Computed values

Formula	Theory	Remark	Result
Mo$_{70}$Ge$_{30}$ metallic glass	DFT (r2SCAN)	a learned potential made the glass; some cells are partly ordered; this method failed its lab check	thermal conductivity at 600 K 10.3 W m-1 K-1
amorphous Zr63Ti37	DFT (r2SCAN)	a learned potential made the glass; some cells are partly ordered; this method failed its lab check	thermal conductivity at 600 K 10.3 W m-1 K-1
Zr$_{68}$Nb$_{22}$B$_{10}$ metallic glass	DFT (r2SCAN)	a learned potential made the glass; this method failed its lab check	thermal conductivity at 100 K 2.16 W m-1 K-1; thermal conductivity at 150 K 3.04 W m-1 K-1; thermal conductivity at 200 K 3.89 W m-1 K-1; thermal conductivity at 250 K 4.73 W m-1 K-1; thermal conductivity at 400 K 7.27 W m-1 K-1; thermal conductivity at 500 K 9.00 W m-1 K-1
a-W$_{50}$B$_{37}$Si$_{8}$Ta$_{5}$	DFT (r2SCAN)	a learned potential made the glass; this method failed its lab check	thermal conductivity at 100 K 1.77 W m-1 K-1; thermal conductivity at 150 K 2.51 W m-1 K-1; thermal conductivity at 200 K 3.23 W m-1 K-1; thermal conductivity at 250 K 3.94 W m-1 K-1; thermal conductivity at 400 K 6.02 W m-1 K-1; thermal conductivity at 500 K 7.40 W m-1 K-1
amorphous W51B36Zr13	DFT (r2SCAN)	a learned potential made the glass; this method failed its lab check	thermal conductivity at 100 K 1.62 W m-1 K-1; thermal conductivity at 150 K 2.31 W m-1 K-1; thermal conductivity at 200 K 2.97 W m-1 K-1; thermal conductivity at 250 K 3.63 W m-1 K-1; thermal conductivity at 400 K 5.56 W m-1 K-1; thermal conductivity at 500 K 6.85 W m-1 K-1
Ni$_{67}$Zr$_{33}$ metallic glass	DFT (r2SCAN)	a learned potential made the glass; some cells are partly ordered; this method failed its lab check	thermal conductivity at 600 K 9.56 W m-1 K-1
amorphous W51Y20Zr17Al12	DFT (r2SCAN)	a learned potential made the glass; this method failed its lab check	thermal conductivity at 600 K 8.74 W m-1 K-1
amorphous Zr41Be23Ti14Cu12Ni10	DFT (r2SCAN)	a learned potential made the glass; this method failed its lab check	thermal conductivity at 100 K 1.82 W m-1 K-1; thermal conductivity at 150 K 2.56 W m-1 K-1; thermal conductivity at 200 K 3.26 W m-1 K-1; thermal conductivity at 250 K 3.96 W m-1 K-1; thermal conductivity at 400 K 6.06 W m-1 K-1; thermal conductivity at 500 K 7.49 W m-1 K-1
Ni$_{61}$Pt$_{22}$B$_{17}$ metallic glass	DFT (r2SCAN)	a learned potential made the glass; this method failed its lab check	thermal conductivity at 100 K 3.14 W m-1 K-1; thermal conductivity at 150 K 4.59 W m-1 K-1; thermal conductivity at 200 K 6.03 W m-1 K-1; thermal conductivity at 250 K 7.47 W m-1 K-1; thermal conductivity at 400 K 11.9 W m-1 K-1; thermal conductivity at 500 K 14.9 W m-1 K-1
Cu$_{58.6}$Zr$_{41.4}$ metallic glass	DFT (r2SCAN)	a learned potential made the glass; this method failed its lab check	thermal conductivity at 600 K 9.44 W m-1 K-1
amorphous Zr55Ta25Si20	DFT (r2SCAN)	a learned potential made the glass; this method failed its lab check	thermal conductivity at 600 K 8.94 W m-1 K-1
W$_{60}$Zr$_{26}$Ta$_{14}$ metallic glass	DFT (r2SCAN)	a learned potential made the glass; this method failed its lab check	thermal conductivity at 600 K 10.5 W m-1 K-1
a-W$_{64}$N$_{36}$	DFT (r2SCAN)	a learned potential made the glass; this method failed its lab check	thermal conductivity at 600 K 7.18 W m-1 K-1
Zr$_{67}$Cu$_{28}$Al$_{5}$ metallic glass	DFT (r2SCAN)	a learned potential made the glass; this method failed its lab check	thermal conductivity at 600 K 9.73 W m-1 K-1